Calculated properties

With r2SCAN meta-GGA, we obtain for NaBi2TaO6 (space group R3) (-1.5% biaxial strain in the (10-10) plane) a volume of 14.1 Å³/atom. Calculations on MgCd<sub>2</sub>S<sub>2</sub>Se (space group #44) with r2SCAN meta-GGA yield a lowest optical phonon at the zone centre (negative if imaginary) of 53.28 cm⁻¹, a mean lattice thermal conductivity at 300 K of 7.984 W/(m K) and a mean lattice thermal conductivity at 300 K with a single isotope of each element of 8.231 W/(m K). With r2SCAN meta-GGA, we obtain for ordered Sn<sub>0.375</sub>Si<sub>0.125</sub>Ge<sub>0.5</sub> (space group #38) (+0.5% biaxial strain in the (100) plane) a longest distance from Si to its first shell of neighbours of 2.611 Å and a strain normal to the (100) plane of -0.270 %. With DFT (PBEsol), we obtain for GaNb<sub>2</sub>C (space group #166) a resistivity times mean free path, ρλ (in the basal plane) of 11.81 10⁻¹⁶ Ω m² and a resistivity times mean free path, ρλ (along c) of 11.75 10⁻¹⁶ Ω m².